## hexagonal SrPd4In6 (space group P-6m2, hexagonal)
r²SCAN results
reflectance (450 nm): 55 %
reflectance (550 nm): 69 %
reflectance (633 nm): 73 %
reflectance (650 nm): 73 %

## monoclinic Au3GaSn (space group C2/m, monoclinic)
r²SCAN results
reflectance (450 nm): 74 %
reflectance (550 nm): 75 %
reflectance (633 nm): 75 %
reflectance (650 nm): 76 %

## Sc2MoC3 (space group Pbam)
r²SCAN results
reflectance (450 nm): 40 %
reflectance (550 nm): 39 %
reflectance (633 nm): 45 %
reflectance (650 nm): 46 %

## hexagonal TiTaGeC (space group P-6m2, hexagonal)
r²SCAN results
reflectance (450 nm): 45 %
reflectance (550 nm): 47 %
reflectance (633 nm): 49 %
reflectance (650 nm): 50 %

## ZrFe4B2 (space group P42/mnm)
r²SCAN results
reflectance (450 nm): 51 %
reflectance (550 nm): 55 %
reflectance (633 nm): 58 %
reflectance (650 nm): 58 %

## tetragonal CaRh2GaSn (space group P4/nmm, tetragonal)
r²SCAN results
reflectance (450 nm): 54 %
reflectance (550 nm): 58 %
reflectance (633 nm): 54 %
reflectance (650 nm): 54 %

## orthorhombic TaNb2Rh5 (space group Pbam, orthorhombic)
r²SCAN results
reflectance (450 nm): 58 %
reflectance (550 nm): 56 %
reflectance (633 nm): 59 %
reflectance (650 nm): 60 %

## monoclinic Ca3Ag2Ge4 (space group C2/m, monoclinic)
r²SCAN results
reflectance (450 nm): 49 %
reflectance (550 nm): 37 %
reflectance (633 nm): 42 %
reflectance (650 nm): 43 %

## cubic Li6CrH8 (space group Fm-3m, cubic)
r²SCAN results
reflectance (450 nm): 10 %
reflectance (550 nm): 10 %
reflectance (633 nm): 7 %
reflectance (650 nm): 7 %

## orthorhombic Rh5GaAl2 (space group Pbam, orthorhombic)
r²SCAN results
reflectance (450 nm): 60 %
reflectance (550 nm): 59 %
reflectance (633 nm): 58 %
reflectance (650 nm): 59 %

## monoclinic Mg8Zn2Sn (space group C2/m, monoclinic)
r²SCAN results
reflectance (450 nm): 81 %
reflectance (550 nm): 79 %
reflectance (633 nm): 78 %
reflectance (650 nm): 78 %

## trigonal NiAgSn2 (space group P-3m1, trigonal)
r²SCAN results
reflectance (450 nm): 60 %
reflectance (550 nm): 57 %
reflectance (633 nm): 59 %
reflectance (650 nm): 59 %